Calculated properties

Compound & Case & Functional & Remark & Result \\
\hline
gaseous Ta(OEt) & name: ethoxotantalum & PBE0-D3(BJ)//ωB97X-D3(BJ) & not checked against measurements; a ground state's spin is unsure & adiabatic ionization energy (AIE) 6.24 eV \\
gaseous ZrCl2(NSi2H6) & name: dichloro(disilylamido)zirconium & ωB97M-V//ωB97X-D3(BJ) & not checked against measurements & adiabatic ionisation energy to the rearranged cation 6.43 eV \\